Simulation summary

Ca2LaAuF8 in I4/mmm | HSE06 | calculated electronic band gap 3.8 eV